With LAK ΔSCF on r2SCAN geometries, we obtain for a Ga atom (neighbours O at 1.87, 1.90, 1.92, 1.95 and 2.09 Å; nearest metal Ga at 2.94 Å; 2.3 Å from the defect) at interstitial H (charge +1; as a hydroxyl; nearest metals Ga at 2.3 Å, Zn at 2.5 Å, Zn at 2.5 Å, Ga at 2.9 Å and Ga at 3.1 Å) in amorphous Ga-Zn-O with Ga:Zn = 2:1 (remark: not checked against measurements; a learned potential made the glass; without the cell's charged background, about 0.2 eV higher per unit of positive charge) a core-level Ga 2p binding-energy shift (relative to its element's mean in the defect-free film) of 0.21 eV.
With HSE06 ΔSCF on r2SCAN geometries, we obtain for a Ga atom (with a share of the trapped electrons; neighbours O at 1.89, 1.90 and 2.04 Å; nearest metal Zn at 2.61 Å; 1.52 Å from the defect) at an O vacancy (charge 0; the missing O was bonded to 2 Ga and 2 Zn; nearest metals Ga at 1.5 Å, Zn at 1.6 Å, Zn at 2.3 Å, Ga at 2.7 Å and Ga at 3.5 Å) in amorphous indium gallium zinc oxide with an atomic ratio of In:Ga:Zn = 1:3:6 (remark: not checked against measurements; a learned potential made the glass) a core-level Ga 2p binding-energy shift (relative to its element's mean in the defect-free film) of -0.15 eV.